At the r²SCAN level, Si-site B at a perfect (undissociated) screw dislocation in cubic SiC in F-43m (Burgers vector 1/2⟨110⟩, line along ⟨110⟩, core structure: glide set, reconstructed with a double period, one defect per 12.3 Å of line) (remark: this method missed its lab check in Si) shows a segregation energy to the dislocation with EF at VBM + 0.28 eV, sign chosen so that positive means attraction of 2.51 eV and a segregation energy to the dislocation with EF at VBM + 1.72 eV, sign chosen so that positive means attraction of 0.64 eV.